Calculated properties

HSE06 run on LiNbMoO6 in Pc, no. 7 finished: calculated minimum direct band gap = 3.40 eV
HSE06 run on K2NiF4-type Sr2HfO4 finished: calculated minimum direct band gap = 5.44 eV, calculated band gap with SOC = 5.26 eV, density = 6.51 g cm⁻³, ΔE vs. competing phases = 24 meV atom⁻¹
HSE06 run on VReO6 in C2, no. 5 finished: calculated minimum direct band gap = 2.99 eV
HSE06+D3 run on indium telluride chloride (InTeCl) in Pnnm, no. 58 finished: calculated minimum direct band gap = 2.62 eV, density = 5.02 g cm⁻³, ΔE vs. competing phases = -4 meV atom⁻¹
r2SCAN+rVV10 run on rock-salt scandium nitride finished: calculated minimum direct band gap = 1.26 eV; vs experiment: smallest direct gap 2.1 eV (rock-salt)
HSE06 run on SiNI in Pca2_1, no. 29 finished: calculated minimum direct band gap = 3.57 eV
HSE06 run on Hg2Ta2O7 in C2/c, no. 15 finished: calculated minimum direct band gap = 2.80 eV, calculated band gap with SOC = 2.71 eV; vs experiment: Hg2Ta2O7 (Fd-3m): band gap 1.8 eV
HSE06 run on TlAlSe2 in I4/mcm, no. 140 finished: calculated minimum direct band gap = 1.02 eV
HSE06 run on mercuric fluoride (HgF2) in P6_3mc, no. 186 finished: calculated minimum direct band gap = 2.57 eV
HSE06 run on Bi2InTe4I in C2/m finished: calculated minimum direct band gap = 1.28 eV
HSE06 run on LiAgSr2O4 in P4/mmm, no. 123 finished: calculated minimum direct band gap = 2.32 eV
HSE06 run on LuCuO2 in P63/mmc finished: calculated minimum direct band gap = 4.13 eV